DFT results

According to DFT-HSE06, a Ti dopant on a Pb site in rock-salt lead selenide in Fm$\bar{3}$m (remark: this charge state isn't settled) has a Ti–Se nearest-neighbour bond length for charge +2 of 2.57 Å, an off-center distance of the Ti dopant, charge state +2 of 0.01 Å, a Ti–Se nearest-neighbour bond length for charge +1 of 2.62 Å and an off-center distance of the Ti dopant, charge state +1 of 0.00 Å.